Calculated properties

Crystal & Symmetry & Method & Result \\
\hline
Ge2O6Si & C2, monoclinic & HSE06 & Young's modulus in HSE06 78 GPa; shear modulus 33.4 GPa; bulk modulus in HSE06 39 GPa \\
Cu3GeO4 & C2/m, monoclinic & HSE06 & Young's modulus in HSE06 133 GPa; shear modulus in HSE06 50 GPa; bulk modulus 131 GPa \\
BeO6V2 & P3212, trigonal & HSE06 & Young's modulus in HSE06 61 GPa; shear modulus 24 GPa; bulk modulus 39 GPa; shear modulus of the softest plane and direction 19.1 GPa \\
Al3V3Si2B2O16 & P1 & HSE06 & Young's modulus in HSE06 348 GPa; shear modulus in HSE06 138 GPa; bulk modulus 241 GPa \\